First-principles data

crystal, space group, functional, remark, E_form [eV per atom], measured
Ca2Cu2AsSb, Ama2, PET-OMAD-S (machine-learned potential), -, -0.74, -
intermetallic La₃Ru₂Al₃, "C2/m, #12", GGA-PBEsol, -, -0.40, -
Ti₅W₃CN₃, "Imm2, #44", r²SCAN, -, -0.84, -
LaZn₂GeC, "Cmcm, #63", r²SCAN, -, -0.18, -
CaAuP, P-6m2, HSE, doubtful: it includes the strain energy of another functional's geometry, -0.93, -
tantalum iridium ruthenium carbide Ta₂Ir₅RuC₄, "I4/mmm, #139", GGA-PBEsol, -, 0.69, -
GaPO4, C2/m, GGA-PBEsol, -, -1.91, "GaPO4 (trigonal, P3121): formation enthalpy = -1413 kJ/mol"
LiAl2NbO6, R3, HSE, -, -2.87, -
titanium vanadium nitride Ti₃VN₂, "Imma, #74", optB88-vdW, doubtful: it includes the strain energy of another functional's geometry, -1.34, -
HfAuB4, P6/mmm, GGA-PBEsol, -, -0.10, -
TaMo₃Se₆Te₂, "P3m1, #156", mBEEF, doubtful: it includes the strain energy of another functional's geometry, -0.51, -
cubic perovskite TlNiF₃, -, RPA@r²SCAN, not the ground state, -2.03, -
potassium ruthenium oxide KRuO₃, "Pm3̄m, #221", mBEEF, doubtful: it includes the strain energy of another functional's geometry, -1.31, -
InAlB2P4, I-42m, MACE-MPA-0 (machine-learned potential), -, -0.09, -
intermetallic Ru₄CoNi₃, "Imm2, #44", r²SCAN, -, 0.19, -
Ba₄Pd₄Li₃AuZn₄, "R3m, #160", r²SCAN+SOC, -, -0.47, -
Sb4SeSTe4, Pm, rev-vdW-DF2, -, -0.16, -
Mg4Rh2IrAu, R-3m, MS2, doubtful: it includes the strain energy of another functional's geometry, -0.44, -
tungsten vanadium telluride W₃VTe₈, "P6̄m2, #187", BEEF-vdW, doubtful: it includes the strain energy of another functional's geometry, -0.07, -
LiGe₂P₃, "Cc, #9", PET-MAD-S 1.6 (machine-learned potential), -, -0.22, -
intermetallic La₄PtZn₂Pd, "Pmm2, #25", OFR2, doubtful: it includes the strain energy of another functional's geometry, -0.64, -
SbTeSe₃, "P2₁/m, #11", HSE, doubtful: it includes the strain energy of another functional's geometry, 0.00, -
LiInGeS₄, "I4̄, #82", PBEsol+D3, -, -0.80, -
Mo3TaSe8, P-3m1, TPSS, doubtful: it includes the strain energy of another functional's geometry, -0.51, -
Cd2Ru3O8, C2/m, r²SCAN, doubtful, -1.14, -
lutetium iron silicide LuFeSi, "Pnma, #62", LDA, doubtful: it includes the strain energy of another functional's geometry, -0.73, -
barium strontium mercury germanide BaSrHgGe, "P4̄3m, #215", AM05, doubtful: it includes the strain energy of another functional's geometry, -0.55, -
lithium aluminum selenide LiAlSe₂, "I4̄2d, #122", HSE, -, -1.25, -
RuNiCu3Al5, P4mm, r²SCAN, -, -0.46, -
intermetallic Lu₄FeCd₃, "P4/mmm, #123", r²SCAN+rVV10, -, -0.20, -
Sc2Pd3Ag, P4mm, LAK, doubtful: it includes the strain energy of another functional's geometry, -0.60, -
intermetallic LaPtIn₄Ga₂, "P4/mmm, #123", r²SCAN, -, -0.58, -